DFT results

* Pt4Al5Ge in Cmmm: vdW-DF-C09 density of states N(E) averaged over approximately E_F ± 0.2 eV 0.302 states/eV per atom
* SnMoSe4 in C2/m: DFT-LDA density of states N(E) averaged over approximately E_F ± 0.2 eV 0.628 states/eV per atom
* CsAgPdSe2 in Imm2, #44, on the lattice of CsKPdSe2: GGA-PBEsol density of states N(E) averaged over approximately E_F ± 0.2 eV 0.043 states/eV per atom
* Ti5Ru3Ga2 in P3m1, #156: r²SCAN density of states N(E) averaged over approximately E_F ± 0.2 eV 0.801 states/eV per atom
* AuIn5 in Cmmm, #65: optB88-vdW density of states N(E) averaged over approximately E_F ± 0.2 eV 0.476 states/eV per atom
* Nb2Mo2CN3 in P3m1, #156, at 6 GPa: r²SCAN density of states N(E) averaged over approximately E_F ± 0.2 eV 0.366 states/eV per atom
* VCu6In in P4/mmm, #123: r²SCAN (remark: not the ground state) density of states N(E) averaged over approximately E_F ± 0.2 eV 0.368 states/eV per atom, spin polarization near E_F -24.13 %, shear modulus (VRH average) 38.22 GPa, Young's modulus E in the Hill approximation 104.8 GPa, stiffness matrix element C11 178.3 GPa, stiffness matrix element C12 95.59 GPa
* ordered W0.5Mo0.5Pd2 in P4/mmm, #123, +4.5% shear strain between [001] and [110]: r²SCAN+rVV10 density of states N(E) averaged over approximately E_F ± 0.2 eV 0.717 states/eV per atom
* In2AlNAs2 in Imm2, #44: GGA-PBEsol density of states N(E) averaged over approximately E_F ± 0.2 eV 0.095 states/eV per atom, shear modulus (VRH average) 29.35 GPa, Young's modulus E in the Hill approximation 78.48 GPa, Poisson's ratio (Voigt–Reuss–Hill average) 0.337, Vickers hardness (empirical model) 4.432 GPa, longitudinal wave velocity of the polycrystalline aggregate 4.648 km/s
* Nb4C3P in R-3m, #166: GGA-PBEsol density of states N(E) averaged over approximately E_F ± 0.2 eV 0.431 states/eV per atom, shear modulus (VRH average) 138.2 GPa, Young's modulus E in the Hill approximation 353.7 GPa, stiffness matrix element C11 475.4 GPa, stiffness matrix element C12 140.5 GPa, stiffness matrix element C13 189.3 GPa
* CuAgCdPbSe2Te2 in P1, #1: vdW-DF-C09 density of states N(E) averaged over approximately E_F ± 0.2 eV 0.261 states/eV per atom
* CeCu2Pb2 in I4/mmm, #139: PBEsol+SOC density of states N(E) averaged over approximately E_F ± 0.2 eV 2.073 states/eV per atom, highest spin magnetic moment among all atomic sites 0.788 μB, maximum absolute local orbital moment 0.955 μB
* FeCoPd6 in P4/mmm, #123: GGA-PBEsol density of states N(E) averaged over approximately E_F ± 0.2 eV 1.309 states/eV per atom, spin polarization near E_F -61.79 %, highest spin magnetic moment among all atomic sites 3.274 μB
* Pt4GeTe5 in R-3m, #166, -2.4% biaxial strain in the (11-20) plane: r²SCAN density of states N(E) averaged over approximately E_F ± 0.2 eV 0.458 states/eV per atom, strain energy 13.90 meV/atom, mean in-plane normal stress in the tension-positive convention -4.304 GPa
* Cu2AsCl in P3m1, at 4.5 GPa: GGA-PBEsol density of states N(E) averaged over approximately E_F ± 0.2 eV 0.345 states/eV per atom, ⟨v_F⟩ 5.334 10⁵ m/s
* AmNTe in P4/nmm: r²SCAN+D3(BJ) density of states N(E) averaged over approximately E_F ± 0.2 eV 0.813 states/eV per atom, spin polarization near E_F 29.13 %, highest spin magnetic moment among all atomic sites 4.967 μB
* Ti3Ni2Zn in P4/mmm, #123, +2.25% shear strain between [001] and [110]: r²SCAN density of states N(E) averaged over approximately E_F ± 0.2 eV 1.250 states/eV per atom, strain energy 1.204 meV/atom, shearing stress (τ) 1.217 GPa
* Zr5B4 in R-3m, #166: GGA-PBEsol density of states N(E) averaged over approximately E_F ± 0.2 eV 0.701 states/eV per atom
* Sc2PBi in P6_3/mmc, #194: HISS+SOC density of states N(E) averaged over approximately E_F ± 0.2 eV 0.229 states/eV per atom
* Mo4Cu3 in Fmmm, #69, +1.2% uniaxial strain along [001]: HISS density of states N(E) averaged over approximately E_F ± 0.2 eV 0.552 states/eV per atom
* CaLu2TiP4 in P2/m, #10: HSE density of states N(E) averaged over approximately E_F ± 0.2 eV 0.097 states/eV per atom
* V5Te4 in I4/m, #87, at 6 GPa: GGA-PBEsol density of states N(E) averaged over approximately E_F ± 0.2 eV 0.702 states/eV per atom, highest spin magnetic moment among all atomic sites 0.000 μB
* CoCu3Al in I4mm: WC density of states N(E) averaged over approximately E_F ± 0.2 eV 0.753 states/eV per atom, spin polarization near E_F -55.37 %, highest spin magnetic moment among all atomic sites 1.289 μB
* FePt3Mg2 in P4/mmm, #123: HSE12s density of states N(E) averaged over approximately E_F ± 0.2 eV 0.333 states/eV per atom, spin polarization near E_F -23.98 %, highest spin magnetic moment among all atomic sites 3.962 μB